Computed values

With DFT-r2SCAN, we obtain for orthorhombic Mg₂SbO₂(AsO₄) (Cmcm) a nearest neighbours (As–O) of 1.66 Å, a nearest neighbours (Mg–O) of 1.92 Å and a nearest neighbours (Sb–O) of 2.11 Å.

Calculations on hexagonal Mg₃ReH₇ (P6₃/mmc) with DFT-r2SCAN yield a nearest neighbours (Re–H) of 1.75 Å and a nearest neighbours (Mg–H) of 1.91 Å.

Calculations on orthorhombic SrGa₂B₂O₇ (Cmcm) with DFT-r2SCAN yield a nearest neighbours (B–O) of 1.35 Å, a nearest neighbours (Ga–O) of 1.84 Å and a nearest neighbours (Sr–O) of 2.59 Å.

With r²SCAN+rVV10, we obtain for monoclinic InSiTe₃ (C2/m) a nearest neighbours (Si–Si) of 2.31 Å, a nearest neighbours (Si–Te) of 2.51 Å and a nearest neighbours (In–Te) of 3.00 Å.

Calculations on Ba3LaScS6 (R-3c) with r²SCAN+rVV10 yield a nearest neighbours (Sc–S) of 2.60 Å, a nearest neighbours (La–S) of 2.88 Å and a nearest neighbours (Ba–S) of 3.18 Å.

With DFT-r2SCAN, we obtain for Ca3SiO5 (P63mc) a nearest neighbours (Si–O) of 1.64 Å and a nearest neighbours (Ca–O) of 2.30 Å.

With DFT-r2SCAN, we obtain for tetragonal CdBeSe₂ (I4̄2d) a nearest neighbours (Be–Se) of 2.25 Å and a nearest neighbours (Cd–Se) of 2.65 Å.

Calculations on cubic double perovskite Ba₂ZnUO₆ with DFT-r2SCAN yield a nearest neighbours (U–O) of 2.08 Å, a nearest neighbours (Zn–O) of 2.12 Å and a nearest neighbours (Ba–O) of 2.97 Å.

Calculations on orthorhombic BaAg₂SnSe₄ (I222) with r²SCAN+rVV10 yield a nearest neighbours (Sn–Se) of 2.54 Å, a nearest neighbours (Ag–Se) of 2.57 Å and a nearest neighbours (Ba–Se) of 3.41 Å.

With DFT-r2SCAN, we obtain for hexagonal Ag₂P₃O₉ (P6₃/mcm) a nearest neighbours (P–O) of 1.50 Å and a nearest neighbours (Ag–O) of 2.38 Å.

With DFT-r2SCAN, we obtain for Y2TiMoO8 (I-4) a nearest neighbours (Mo–O) of 1.78 Å, a nearest neighbours (Ti–O) of 1.85 Å and a nearest neighbours (Y–O) of 2.33 Å.

With DFT-r2SCAN, we obtain for V2C (P-3m1) a nearest neighbours (V–C) of 2.02 Å.